compound  space group  case  functional  remark  result
the aqueous oxidation of the Ga-As bond of Ga(OH)2(H2O)-AsH2 (a cluster model of GaAs) by H2O2  -  1 further explicit water, etchant at 1 mol/L, a second alternative to the lowest path found, multistep oxidation  r2SCAN-D4/SMD//B3LYP-D4  this method missed its lab check; the metal has fewer neighbors than in many solids, so may react far more easily than its film; the metal may hold too few waters; ωB97M-V's barriers on metals are below measured ones  ΔG‡(25 °C, largest rise from reactants or any earlier minimum) 59.8 kJ mol⁻¹
4H-SiC  P63mc  defect pair of Ga replacing Si and a Si antisite on the C site (GaSi–SiC), 4H polytype, charge 0, spin 1/2, on the hexagonal site of Si and the quasi-cubic site of C, about Cs symmetry, nucleus: C with 3 Si at 1.85 to 1.86 Å and 1 Ga at 1.95 Å, 3.28 Å from the atom with the most spin  DD-PBE0 on HSE06 geometries  -  carbon-13 contact hyperfine coupling 5.02 MHz; anisotropic ¹³C HFC A_aniso (A∥ = A_iso + 2A_aniso) 4.56 MHz; spin-up minus spin-down electron count in the atom's Voronoi cell 0.040 electrons
amorphous indium gallium zinc oxide with an atomic ratio of In:Ga:Zn = 3:1:2  -  Zn atom (bonded to 5 O; 3.78 Å from the defect) (the lower in shift of 2 such) at an O vacancy with one H 2.8 Å away (charge -1; as H on metal; the missing O was bonded to 2 In, 1 Ga and 1 Zn; the metals nearest to the vacant site are In at 1.5 Å, In at 2.1 Å, Zn at 2.2 Å, Ga at 2.2 Å and Ga at 3.4 Å)  DFT-r2SCAN  not checked against measurements; a learned potential made the glass; metals trap two of the electrons, and in HSE06 such forms are almost never as stable as charge +1; without the cell's charged background, about 0.2 eV higher per unit of positive charge; with the core hole its sign may differ  initial-state contribution to the Zn 1s binding energy shift from the average over Zn atoms in the defect-free film -0.16 eV; initial-state Zn 1s core-level binding energy shift relative to the same atom in the defect-free structure 0.06 eV
HCl(a) → Cl(a) + H(a) step on a tetragonal WSi2(112) slab with Si termination and a pre-existing F adlayer of 12.1 atoms per nm²  -  1.24 nm² of surface per periodic cell  rev-vdW-DF2  not checked against measurements; the surface itself rearranges; the layer rearranges into a higher form than its reference, and a lower one may exist; the layer has a lower arrangement that the search missed; the search may have missed a lower arrangement of the layer; may include a further rebuilding of the surface  ΔEr (each adsorbed species calculated separately) -0.93 eV
c-BN  -  Ca replacing B (CaB)  r2SCAN with HSE06 band edges  a further charge may be stable; this method missed its lab check  most positive stable charge state 1 e; lower limit of the stable charge states -1 e
H2O + Sc(OH)2(NHScCl2(H2O))(H2O) → Sc(OH)2(NH2)(H2O) + ScCl2(OH)(H2O) in aqueous solution  -  1 mol dm⁻³ in pure water, undissociated forms, no explicit solvent  PBE0-D3(BJ)/SMD//B3LYP-D4  checked against only a few measurements  ΔG_rxn at 25 °C -40.1 kJ mol⁻¹
a 2-atom Mg cluster on β-Si3N4(10-10) with 4.5 NH2 and 4.5 NH per nm²  -  lowest flat-lying form  r2SCAN+rVV10  -  minimum Mg–Mg distance within the cluster 3.31 Å; distance to the nearest surface N atom 2.22 Å; net atomic charge summed over the cluster, Bader method 0.25 e; net Hirshfeld spin moment of the cluster 0.0 μ_B; adhesion energy of the cluster to the support, without cluster relaxation energy (positive = attractive) 0.74 eV
β-Ga2O3  C2/m  defect pair of N replacing O and a native Ga interstitial (N(O)–Ga(i)), charge +1, spin 1/2, on the O site with 3 Ga at a mean 1.87 Å, about Cs symmetry, nucleus: O with 3 Ga at 1.83 to 1.85 Å, 1.85 Å from the atom with the most spin  DFT-HSE06  this charge is never the stable one  ¹⁷O A-tensor eigenvalue of smallest magnitude -89.3 MHz; ¹⁷O HFC principal value Aii (second largest in magnitude) -89.5 MHz; ¹⁷O principal hyperfine coupling constant (largest in magnitude) -116 MHz; core correction A1c to the ¹⁷O Fermi-contact hyperfine coupling 5.40 MHz
the reaction Rh(Me-amd)(CO)2* → Rh(Me-amd)(CO)* + CO* on Rh(111) precovered with 5.1 C2H5 per nm²  -  1.57 nm² cell, Me-amd: N,N'-dimethylacetamidinate  RPBE//rev-vdW-DF2  a ligand is bound by another atom than usual; the reactant is unbound in this method, so this means little  activation energy (Ea) relative to the adsorbed reactant state 0.03 eV
amorphous InGaZnO4 with 6.9 OH per nm²  -  band of the bend of OH bonded to Ga (the lower in wavenumber of 2 such; one mode per cell) at the reacting site before the step O-H* + AlMe3 → O-AlMe2* + CH4, 1.2 nm² cell  DFT-PBEsol  such values missed their lab check in r2SCAN+rVV10; one small patch, and a learned potential made the glass  ω_harm 814 cm^-1
zinc-blende GaAs  F-43m  interstitial Mo, in its lowest form at each charge  DFT-HSE06  -  (+2/+1) double donor level above the valence band 0.37 eV; pressure coefficient of the (+2/+1) transition level relative to the valence band maximum -25 meV/GPa; pressure coefficient of the (+2/+1) transition level relative to the conduction band, as depth below the CBM 142 meV/GPa
the reactant complex of the gas-phase ligand exchange Ti(N(CH3)2)2Cl2 + Zn(C2H5)2 → Ti(N(CH3)2)2(C2H5)Cl + Zn(C2H5)Cl  -  singlet  ωB97X-D3(BJ)  -  d(Zn–Cl) for the bond formed by the reaction 2.86 Å; MBO of the Zn–Cl bond that forms in the reaction 0.09